DFT results

Formula & System & Theory & Result \\
\hline
bare Co(0001) & reaction butanal → C4H7O* + H* (by C-H scission), 0.84 nm² cell & r²SCAN+rVV10 & atoms-in-molecules (AIM) charge of the reacting Co atom at the transition state 0.03 e; atoms-in-molecules (AIM) charge of the reacting C atom at the transition state 0.43 e; atoms-in-molecules (AIM) charge of the reacting H atom at the transition state -0.09 e \\
wurtzite CoO(0001) with 5.7 bridging OH per nm² (a model of cobalt's native oxide) & reaction Ru(EtCp)2 → C14H17Ru* + H* (by C-H scission, and then H2O leaves to the gas; Ru(EtCp)2 = bis(ethylcyclopentadienyl)ruthenium) at a full inhibitor layer of acetic acid (bound by AcOH + OH* → C2H3O2* + H2O; 5.7 per nm²), less one molecule per cell,, 1.40 nm² cell & r²SCAN+rVV10 & atoms-in-molecules (AIM) charge of the reacting Co atom at the transition state 1.23 e; atoms-in-molecules (AIM) charge of the reacting O atom at the transition state -1.21 e; atoms-in-molecules (AIM) charge of the reacting C atom at the transition state -0.48 e; atoms-in-molecules (AIM) charge of the reacting H atom at the transition state 0.49 e \\